MgNa2S4Si in I-42m; r²SCAN+rVV10; mass per unit volume 2.38 g/cm^3; energy above the lowest-energy combination of other phases 35 meV/atom; atomization energy per atom 3.93 eV/atom
AcOI in Imm2; r²SCAN+rVV10; theoretical band-gap energy 3.81 eV
FeAlBP3O12 in P-6; r²SCAN+U; maximum magnetic moment on an individual atom 4.02 Bohr magnetons; net magnetization 0.00 T; magnetic energy difference ΔE = E_other − E_FM (lowest-energy other order) -5 meV per magnetic atom
Be2GeSiN4 in C2221; r²SCAN; average volume per atom 9.1 Å^3/atom